Calculated properties

Cl substituted for Si at the (211) twin boundary of C11b-type WSi2, substituting for Si 2.0 Å from the boundary plane, one solute atom per 0.85 nm² | DFT-r2SCAN (remark: not checked against measurements) | impurity segregation energy with respect to a substitutional lattice site in bulk WSi2 (negative if bound): -0.15 eV